| Formula | Functional | Remark | Migration barrier of the F_Al–V_Al complex in the [1-10] direction [eV] | Migration barrier of the F_Al–V_Al complex in the [11-1] direction [eV] | Energy barrier for interstitial fluorine migration parallel to [1-10] [eV] | Energy barrier for interstitial fluorine migration parallel to [11-1] [eV] |
|---|---|---|---|---|---|---|
| F diffusion along the symmetrical [1-10] tilt boundary (Σ = 3, (112) boundary plane) in face-centred cubic Al | DFT (r2SCAN) | this method missed its lab check | 0.62 | 0.88 | 0.20 | 0.68 |